Crystal  Symmetry  Method  Remark  Effective mass of electrons [m_0]
ZnAl2ZrN4  Pm  r2SCAN  -  0.36
Ag2CuTaTe4  P-42m  rev-vdW-DF2  doubtful  0.94
K2PdH6  Fm-3m  M11-L  -  0.59
Na7TaO6  R3  r2SCAN  -  0.46
In2GaAlO6  P-6m2  PBEsol  -  0.23
ordered W0.75Mo0.25O2  Pmm2  r2SCAN+D3(BJ)  -  0.62
AgZn2BO4  I-42m  HSE12  -  0.34
TiSiO4  C2221  LAK  doubtful  3.89
MgCu2SiS2Te2  C2  r2SCAN  -  0.22
Mg2GaBiO6  R3  AM05  -  0.34
Ag2SiSe3  Cmc21  PBEsol  -  0.09
Ag2NaIrH6  Fm-3m  PBEsol  -  0.61
BeZn3SeTeS2  Pmm2  vdW-DF3-opt2  -  0.19
Pb5STe4  R-3m  r2SCAN  doubtful  0.15
CsRbSn2F6  Amm2  TASK  doubtful  0.75
Li5InO4  P2/m  PBEsol  -  0.50
AlPS4  I-4  r2SCAN  -  0.84
Cs2PoCl6  Fm-3m  rMS-RPBEl  -  1.14
TeSO6  R-3  PBEsol  -  0.51
KIF6  R-3  rMS-RPBEl  doubtful: this method may have relaxed the cell to another structure than the given one  4.49
CsNaMg2As2  P4mm  PBEsol  -  0.13
NaAlS2  R-3m  AM05  -  0.24
ZrRuAl2  F-43m  r2SCAN  doubtful  0.31
Mg2SeI2  P-3m1  rev-vdW-DF2  -  0.37
SrCaLi2P2  P-3m1  r2SCAN  -  0.49
CuGa3P2Se2  P-4m2  SG4  -  0.08
Cd5Mg3Se4Te4  R3m  PBEsol  -  0.10
CaSnTe2  R-3m  PBEsol  -  0.18
Mg2GeO4  P-3m1  v2-sregTM  -  0.37
Cu2CdSiSe4  I-42m  r2SCAN  -  0.11
Sn2NiF6  P-3  LDA  -  2.99
Au2CuPS4  I-4  PBEsol  doubtful: the gap is so narrow that the bands may be inverted  0.08